Computed values

| Formula | Space group | Functional | Remark | Highest optical phonon frequency at Γ [cm-1] |
|---|---|---|---|---|
| LaZn₃Al | I4mm | GGA-PBEsol | without LO-TO splitting | 299 |